In3AlAs4 (space group P-43m, cubic), Ca incorporated on the In sublattice, atomically ordered alloy by HSE06 + a hydrogenic model with r2SCAN's band mass (remark: spin-orbit coupling matters here, and is left out; not checked against measurements) => transition level above valence band (0/-1) 0.04 eV, transition level below conduction band (0/-1) 0.99 eV
MgZnO2 (space group Pmc21), Pb on Zn's site, an ordered alloy by DD-RSH-CAM (remark: spin-orbit coupling matters here, and is left out; the host's gap may be too wide) => transition level above valence band (+2/+1) 2.83 eV, transition level below conduction band (+2/+1) 2.91 eV, transition level above valence band (+1/0) 3.46 eV, transition level below conduction band (+1/0) 2.27 eV
the reaction Co(acac)3* → Co(CH3C(O)CHC(CH2)O)(acac)2* + H* on Si-terminated CoSi2(111) precovered with 4.0 I per nm², 1.49 nm² cell, acac: acetylacetonate by harmonic transition-state theory on optB88-vdW//rev-vdW-DF2 (remark: the same calculation in rev-vdW-DF2 missed its lab check on clean surfaces' barriers; may be too fast, as any rise to the separated fragments isn't counted) => log10 of the forward rate constant in s⁻¹ (200 °C) -4.0, log10 of the forward rate constant in s⁻¹ (300 °C) -1.1, log10 of the forward rate constant in s⁻¹ (400 °C) 0.9, log10 of the reaction probability per collision from the gas (300 °C, if the layer doesn't block it) -8.9
gas-phase negative ion formation via e⁻ + TeH(NiPr2) → Te(NiPr2)⁻ + H by r2SCAN-D4//ωB97X-D3(BJ) (remark: not checked against measurements) => thermochemical threshold energy at 0 K 0.92 eV
HfZrO4 (space group Pc), N on O's site next to Sr on Hf's site, an ordered alloy, in its lowest form at each charge by HSE06 (remark: the supercell may bias an open shell's anisotropy; not checked against measurements) => slope of the formation energy with tensile biaxial strain in the (001) plane (charge 0) -233 meV/%, slope of the formation energy with tensile strain under uniaxial stress along [100] (charge 0) -96 meV/%
amorphous In-Ga oxide (In:Ga = 1:1), O atom (neighbours Ga at 1.83 Å (which has 4 O), In at 2.06 Å (5 O), In at 2.26 Å (5 O); 3.36 Å from the defect) at an O vacancy with one H 3.7 Å away (charge -1; as H on metal; the missing O was bonded to 1 In and 2 Ga; the metals nearest to the vacant site are In at 1.5 Å, In at 2.0 Å, In at 2.4 Å, In at 3.3 Å and Ga at 3.3 Å) by LAK ΔSCF on r2SCAN geometries (remark: not checked against measurements; a learned potential made the glass; it may ionize in a larger cell; metals trap two of the electrons, and in HSE06 such forms are almost never as stable as charge +1; without the cell's charged background, about 0.2 eV higher per unit of positive charge) => core-level O 1s binding-energy shift (relative to its element's mean in the defect-free film) -0.37 eV
H2O2 cleavage of the Sc-N bond in Sc(OH)F(H2O)-NHSc(OH)2(H2O), a cluster model of ScN, in aqueous solution, with the O-O bond of H2O2 left intact, 3 additional explicit water molecules, 1 M etchant, pathway in which the metal first binds the incoming group by PBE0-D3(BJ)/SMD//B3LYP-D4 (remark: this method missed its lab check; the change with temperature is unreliable; the metal has fewer neighbors than in many solids, so may react far more easily than its film; the metal may hold too few waters; ωB97M-V's barriers on metals are below measured ones; forms with a further bridge, which can be much lower, were left out) => log10 of the Eyring rate per bond in s⁻¹ (80 °C, 1 mol/L of etchant) 6.0
the reaction Ti(CH3)Cl3* → Ti(CH3)Cl2* + Cl* on Si-terminated C54-TiSi2(111) precovered with 3.7 N(CH3)2 per nm², 1.36 nm² cell by optB88-vdW//rev-vdW-DF2 (remark: the same calculation in rev-vdW-DF2 missed its lab check on clean surfaces' barriers; the barrier may be far too high, as the path may not begin at the reactant's lowest pose; the saddle has no imaginary mode on a rigid slab; the surface itself rearranges; the layer rearranges into a higher form than its reference, and a lower one may exist; it binds differently on the clean surface) => energy of the transition state less that on the clean surface, both relative to the gas 0.96 eV
gallium vacancy in the vicinity of the interface between a pseudomorphic Al0.5Ga0.5N layer and GaN(0001), 1.0 Å into the Al0.5Ga0.5N from interface 2, the N-face (000-1) of GaN against Al0.5Ga0.5N, site bonded to 4 N by HSE06 (remark: one site in one model; this method missed its lab check) => isotropic N-14 hyperfine coupling of the atom with the most spin (charge state 0) 10.5 MHz
TaN (space group Fm-3m), free-standing 1.09 nm thick (110) film, 7 atomic layers by RPBE on rescaled r2SCAN geometries (remark: not checked against measurements) => excess energy over the bulk crystal (0 K) 0.189 eV/atom, excess energy per nominal surface area (0 K) 1.53 J/m²
the gas-phase abstraction Al(CH3CH(CH3)O)(CH3)2 + O → Al(CH3CH(CH2)O)(CH3)2 + OH by transition-state theory with Eckart tunneling on r2SCAN-D4//ωB97X-D3(BJ) (remark: in ωB97M-V at 300 °C it's limited by collisions, so only an upper bound; overstated, as the saddle lies below the reactants; the pair may be trapped as a complex) => log10 of the rate constant in cm³ molecule⁻¹ s⁻¹ (100 °C, high-pressure limit) -9.2, log10 of the rate constant in cm³ molecule⁻¹ s⁻¹ (200 °C, high-pressure limit) -9.2, log10 of the rate constant in cm³ molecule⁻¹ s⁻¹ (300 °C, high-pressure limit) -9.1, log10 of the rate constant in cm³ molecule⁻¹ s⁻¹ (400 °C, high-pressure limit) -9.1
amorphous phase of In-Ga-Zn-O with 4:1:1 cation stoichiometry, O atom (neighbours In at 2.12 Å (which has 6 O), In at 2.15 Å (4 O), In at 2.22 Å (6 O), In at 2.33 Å (5 O); 2.38 Å from the defect) at an O vacancy (charge 0; the missing O was bonded to 4 In; nearest metals In at 1.6 Å, In at 1.9 Å, In at 2.0 Å, In at 2.7 Å and In at 3.6 Å), convolved with a 1 eV broadening function, energies calibrated on the observed peak of ZnO by r2SCAN with a full core hole (remark: such values missed their lab check; a learned potential made the glass) => onset of the O K-edge absorption (where the cross-section reaches 0.25 Mb) 530.94 eV, centroid of the O K-edge absorption (over 528 to 548 eV) 538.19 eV, peak energy of the O K-edge absorption (1st of 4 peaks) 533.2 eV, peak energy of the O K-edge absorption (2nd of 4 peaks) 535.1 eV, peak energy of the O K-edge absorption (3rd of 4 peaks) 539.1 eV, peak energy of the O K-edge absorption (4th of 4 peaks) 544.2 eV
nitrogen vacancy with an added hydrogen atom near the interface of SiO2 deposited on the polar faces of GaN, 1.3 Å into the GaN from its (0001) gallium-face interface with SiO2 (interface 1) by HSE06 (remark: one site in one model; its depth differs with its charge) => net spin moment (charge state 0) 0.00 μB, length of the H atom's shortest bond, to Ga (charge state 0) 1.528 Å, intrinsic atomic orbital (IAO) charge of the H atom (charge state 0) -0.06 e
InSb (F-43m) with Cd on 6.25% of the In sites (9.0×10²⁰ cm⁻³), periodic array of neutral dopants, at the undoped r2SCAN+rVV10 lattice, no spin-orbit coupling by HSE06 on r2SCAN geometries (remark: this method missed its lab check) => rise of the absorption edge (undoped host with as many holes in rigid bands) 0.608 eV, optical effective mass (undoped host with as many holes in rigid bands) 0.393 m_e, unscreened plasma energy (undoped host with as many holes in rigid bands) 1.78 eV
antipolar Pbca phase of HfO2 with Sc and W substituted on 12.5% and 6.25% of the cation sites, respectively, zero external stress, random alloy modelled by one Hf26Sc4W2O64 SQS by PBEsol (remark: not checked against measurements) => shortest edge of the pseudocubic cell 4.977 Å, middle edge of the pseudocubic cell 5.035 Å, longest edge of the pseudocubic cell 5.203 Å
an As dangling bond (backed by one As, one Ga and one In) with added Cl near the interface of Al2O3 on As-terminated In0.5Ga0.5As(001), 1.3 Å into the In0.5Ga0.5As from interface 2, the lower As-terminated (001) face of In0.5Ga0.5As against Al2O3 by HSE06 (remark: one site in one model; the site was built around H, so may be tight; a lower structure may be missing; the passivant doesn't stay bonded at the defect; the defect moves or rebonds away from this site; not checked against measurements) => binding energy (positive if bound) relative to a free Cl atom (charge -1 before and after) 2.32 eV, binding energy (positive if bound) relative to a free Cl atom (Fermi level at mid-gap of In0.5Ga0.5As) 2.32 eV, binding energy (positive if bound) relative to a free Cl atom (Fermi level at the CBM of In0.5Ga0.5As) 2.33 eV
MgCp2 adsorbed on Si0.5Ge0.5(100), with OH on each dimer's Si and H on its Ge, on alternate sides of the row, intact molecule, surface coverage 0.82 nm^-2 by r2SCAN+rVV10 (remark: one random arrangement of the alloy) => deformation energy of the surface 0.10 eV, deformation energy of the adsorbate 0.43 eV, interaction energy of the deformed adsorbate and surface -1.38 eV, nonlocal dispersion term of the adsorption energy -0.49 eV
one boron atom introduced into the amorphous Al60Ti40 structure, avg. across cells by r2SCAN on a learned potential's geometries (remark: a learned potential made the glass; too high, as those sites weren't relaxed in DFT) => median energy of its other sites above the most stable 1.46 eV
C2H5-precovered Ru(0001) (4.9 C2H5 per nm²) with adsorbed CH3CH2OH, 1.02 nm² of surface per periodic cell by RPBE//rev-vdW-DF2 (remark: the same calculation in rev-vdW-DF2 missed its lab check on clean surfaces; the layer has a lower arrangement that the search missed; the search may have missed a lower arrangement of the layer) => adsorption energy (negative if bound) 0.44 eV, change in adsorption energy from the clean surface (positive if weaker) 0.47 eV
In substituting for P near the interface between Al2O3 and In-terminated InP(001), 1.1 Å into the InP from interface 2, the lower cation-terminated (001) face of InP against Al2O3, at a site bonded to 4 In by HSE06 (remark: one site in one model; includes a wider rearrangement of the stack; this method missed its lab check) => transition level above valence band of amorphous Al2O3 (+2/0) 2.22 eV, transition level below conduction band of amorphous Al2O3 (+2/0) 3.22 eV, transition level above valence band of InP (0/-1) 1.32 eV, transition level below conduction band of InP (0/-1) 0.00 eV, transition level above valence band of amorphous Al2O3 (0/-1) 2.62 eV, transition level below conduction band of amorphous Al2O3 (0/-1) 2.82 eV
LaCl3(10-10), ligand transfer Cl* + Hhfac → hfac* + HCl, which hands hfac to a top La atom (originally bonded to 8 Cl), simulation cell with a 1.96 nm² cross-section parallel to the surface by r2SCAN+rVV10 (remark: not checked against measurements) => adsorption energy before reaction (negative if bound) -0.98 eV, reaction energy (from the separated reactants to the separated products) -0.20 eV, reaction energy (from the separated reactants to the adsorbed products, before desorption) -0.44 eV, desorption energy of the gaseous product 0.24 eV
otherwise clean GaSb(110) surface, reaction H* + H* → H2(g) (recombinative desorption) at two top atoms that face each other across a trough (Ga-H and Sb-H), cell cross-section 1.58 nm² parallel to the surface by rev-vdW-DF2//r2SCAN+rVV10 (remark: r2SCAN+rVV10 missed its lab check on barriers) => activation barrier 0.51 eV, reverse barrier (from the adsorbed products) 1.03 eV
H/Si(100)-(2×1) (1 ML, one H per dimer atom), O atom (in C5H7CuO2; bonded to C and Cu; one of 2 alike) of the adsorbed product of the step Si-H* + Cu(acac)2 → Si-Cu(acac)* + Hacac, 0.85 nm⁻² coverage by r2SCAN on r2SCAN+rVV10 geometries (remark: the product may have lower forms) => Bader charge of O (ground state) -1.18 e, Bader charge of O (with the core hole, counting its charge) -0.73 e, adsorbate's gain of Bader electrons with the core hole (which overstates the charge transfer) 0.30
amorphous phase of InGaZnO4 (3 K/ps quench), nearest metal to an H on metal at an O vacancy holding one H (charge +1) by HSE06 ΔSCF on r2SCAN geometries (remark: not checked against measurements; a learned potential made the glass; without the cell's charged background, about 0.2 eV higher per unit of positive charge; some sites include a lasting rearrangement of the glass) => core-level Ga 2p binding-energy shift (relative to its element's mean in the defect-free film, mean over 10 sites where that is Ga) 0.24 eV, core-level Ga 2p binding-energy shift (relative to its element's mean in the defect-free film, lowest of 10 sites where that is Ga) -0.06 eV, core-level Ga 2p binding-energy shift (relative to its element's mean in the defect-free film, highest of 10 sites where that is Ga) 0.69 eV
clean (10-10) facet of wurtzite ZnO, band of the Mo-O stretch of O bonded to Mo (one mode per cell) at the reacting site after the step MoO2Cl2 → MoO2Cl* + Cl*, cell covering 1.3 square nanometres by r2SCAN+rVV10 (remark: not checked against measurements; the product may have lower forms) => infrared intensity (per cell, field normal to the surface) 58 km/mol
AlN(10-10), with one NH2 on each top Al and one H on each top N, gain peak (mostly the antisymmetric N-H stretch of NH2 bonded to Hf) in the infrared difference spectrum (after less before, reacting groups only, field normal to the surface, 20 cm-1 line width) of the step N-H* + N-Hf(NH2)3* → (N)2Hf(NH2)2* + NH3 (earlier: HfCl4 binds at N-H and loses Cl as HCl, then NH3 replaces the grafted group's Cl with NH2, releasing HCl (three times)), 0.9 nm² cell by r2SCAN+rVV10 (remark: the product may have lower forms) => harmonic wavenumber 3561 cm-1
corundum (Al2O3), pair made of C incorporated on the O sublattice and Si incorporated on the Al sublattice, defect charge 0, electron spin 1/2, point symmetry ~C1 by DD-PBE0 on HSE06 geometries => net spin on all the Al atoms 0.08 electrons, net spin on all the C atoms 0.74 electrons, net spin on all the O atoms 0.16 electrons, net spin on all the Si atoms 0.01 electrons
periclase (MgO), Sc incorporated on the Mg sublattice, M_tot = 0 μ_B at q = +1, M_tot = 1 μ_B at q = 0 by r²SCAN (remark: from an extrapolated curve; such barriers missed their lab check, and real ones can be far lower) => classical capture barrier from the configuration-coordinate curves (electron capture at charge +1) 0.22 eV, Marcus capture barrier (electron capture at charge +1) 0.23 eV
Co_Mo+O_S complex, two substituents on neighbouring sites, in isolated free-standing monolayer 2H-MoS2 by HSE06 (remark: such values missed their lab check) => transition level above valence band (+1/0) 0.23 eV, transition level below conduction band (+1/0) 2.00 eV, transition level relative to the vacuum level (+1/0) -6.15 eV, transition level above valence band (0/-1) 1.36 eV, transition level below conduction band (0/-1) 0.87 eV, transition level relative to the vacuum level (0/-1) -5.02 eV
amorphous In-Zn oxide (In:Zn = 1:5), Zn atom (bonded to 4 O; 3.71 Å from the defect) at an O vacancy (charge +2; the missing O was bonded to 4 Zn; nearest metals Zn at 1.7 Å, Zn at 2.4 Å, Zn at 2.7 Å, Zn at 2.9 Å and In at 3.1 Å) by r²SCAN (remark: such values missed their lab check; a learned potential made the glass; includes a lasting rearrangement of the glass) => quadrupole coupling C_Q of ⁶⁷Zn 19.2 MHz, field-gradient asymmetry η 0.51
one Rh atom on an otherwise adsorbate-free monoclinic WO3(001) slab, non-reacted adsorption configuration by rev-vdW-DF2 (remark: the same calculation in r2SCAN+rVV10 missed its lab check) => binding energy against the free atom (positive if bound) 3.38 eV
amorphous In-Zn oxide (In:Zn = 1:3), Zn atom (bonded to 3 O; to 4 O without the defect; 1.55 Å from the defect) at an O vacancy (charge 0; the missing O was bonded to 1 In and 3 Zn; nearest metals Zn at 1.6 Å, Zn at 1.8 Å, Zn at 1.8 Å, In at 2.6 Å and Zn at 3.1 Å) by r²SCAN (remark: such values missed their lab check; a learned potential made the glass) => quadrupole coupling C_Q of ⁶⁷Zn 13.0 MHz, field-gradient asymmetry η 0.86